wurtzite GaN (P63mc), B on Ga's site next to Mn on Ga's site, charge -1, spin 5/2, about C1 symmetry, nucleus: Ga with 4 N at 1.90 to 1.97 Å, 3.2 Å from the atom with the most spin; DD-PBE0 on HSE06 geometries (remark: the isotropic part lacks core polarization); ⁶⁹Ga isotropic hyperfine coupling: 8.61 MHz; ⁶⁹Ga anisotropic hyperfine parameter b (A∥ = a + 2b): 0.55 MHz
beta-gallium oxide (C2/m, No. 12), point defect Ir_Ga, charge +2, spin 1, on the Ga site with 6 O at a mean 2.00 Å, about Cs symmetry, nucleus: Ga with 4 O at 1.82 to 1.90 Å, 3.41 Å from the atom with the most spin, mean of 2 alike; DD-PBE0 on HSE06 geometries (remark: the isotropic part lacks core polarization); ⁶⁹Ga isotropic hyperfine coupling: -7.67 MHz; ⁶⁹Ga anisotropic hyperfine parameter b (A∥ = a + 2b): 0.84 MHz